Simulation summary

Formula; Case; Method; Ir 4f7/2 binding energy (referenced to the Fermi level, calibrated to one measured line) [eV]; ΔBE(Ir 4f7/2) vs. the substrate peak [eV]; Ir 4f7/2 initial-state shift vs. the substrate line [eV]; Screening component of the substrate-referenced iridium 4f7/2 binding-energy shift [eV]
p(2×2)-O/Ir(111) (0.25 ML, fcc hollow); "surface Ir atom (bonded to 9 Ir, and to N of the adsorbate; 1.1 Å below the adsorbate-free surface's top heavy atom) beside intact adsorbed N2, adsorbed at an areal density of 0.98/nm²"; r2SCAN ΔSCF on r2SCAN+rVV10 geometries; 60.78; -0.03; -0.19; 0.16